{"compound": "BaSrNb4O12", "space_group": "#123", "method": "r2SCAN", "energy of formation [eV/atom]": -3.0}
{"compound": "Bi4HgS7", "space_group": "#8", "method": "r2SCAN+rVV10", "energy of formation [eV/atom]": -0.4}
{"compound": "CaYIr4", "space_group": "#216", "method": "r2SCAN", "energy of formation [eV/atom]": -0.7}
{"compound": "LiNp4O12", "space_group": "#2", "method": "r2SCAN+U", "energy of formation [eV/atom]": -2.9}